We ran HSE06 on dipotassium tetrachlorozincate (No. 139) (in the unit cell of Rb₂ZnCl₄) and found that its average nearest-neighbor distance is 2.715 Å and its mean distance between the potassium site and the 9 closest atoms is 3.449 Å.
We ran r²SCAN on ordered GaP₀.₅As₀.₂₅Sb₀.₂₅ (No. 156) ([11̄00] axis strained by +2%, remaining dimensions unchanged) and found that its average nearest-neighbor distance is 2.426 Å, its shortest bond length from P to its first coordination sphere is 2.366 Å and its maximum first-shell bond length around phosphorus is 2.457 Å.
When skippenite (Bi₂Se₂Te) (No. 166) (+3.6% shear deformation between [11̄00] and [112̄0]) is calculated with r²SCAN+D3(BJ), the average nearest-neighbor distance is 2.923 Å, the shortest bond length from Bi to its first coordination sphere is 2.848 Å and the maximum first-shell bond length around bismuth is 3.239 Å.
When AsPt₂ (No. 71) (in the unit cell of Ni₂As) is calculated with PBEsol, the average nearest-neighbor distance is 2.334 Å and the mean distance between the platinum site and the 9 closest atoms is 2.474 Å.
When Al₄CoPt₂ (No. 166) ((0001) plane strained biaxially by +2.4%, remaining dimensions unchanged) is calculated with r²SCAN, the average nearest-neighbor distance is 2.557 Å, the shortest bond length from Co to its first coordination sphere is 2.570 Å and the maximum first-shell bond length around cobalt is 2.963 Å.
When Au₃BiTe₄ (No. 12) (in the unit cell of Ag₃BiTe₄) is calculated with r²SCAN, the average nearest-neighbor distance is 2.828 Å and the mean distance between the gold site and the 6 closest atoms is 3.022 Å.
We ran PBEsol on InSn (No. 12) (in the unit cell of AgIn) and found that its average nearest-neighbor distance is 2.852 Å and its mean distance between the tin site and the 10 closest atoms is 2.997 Å.
When CuNa₂O₂Rb (No. 139) (in the unit cell of CsNa₂CuO₂) is calculated with r²SCAN, the average nearest-neighbor distance is 2.231 Å and the mean distance between the rubidium site and the 22 closest atoms is 3.469 Å.
When LuNO₂Ti (No. 24) (in the unit cell of LaTiNO₂) is calculated with HSE06, the average nearest-neighbor distance is 2.078 Å and the mean distance between the lutetium site and the 5 closest atoms is 2.333 Å.
When BeZn3Te4 (R3m) (+4.5% shear strain between [1-100] and [0001]) is calculated with r²SCAN, the average nearest-neighbor distance is 2.560 Å, the shortest bond length from Te to its first coordination sphere is 2.446 Å and the maximum first-shell bond length around tellurium is 2.645 Å.
We ran r²SCAN on ordered Ga₀.₅Al₀.₅BP₂ (No. 38) (in the unit cell of GaAlB₂As₄) and found that its average nearest-neighbor distance is 2.217 Å and its mean distance between the phosphorus site and the 4 closest atoms is 2.278 Å.
When AsBaRu (No. 129) (in the unit cell of BaRuP) is calculated with r²SCAN, the average nearest-neighbor distance is 2.713 Å and the mean distance between the arsenic site and the 4 closest atoms is 2.416 Å.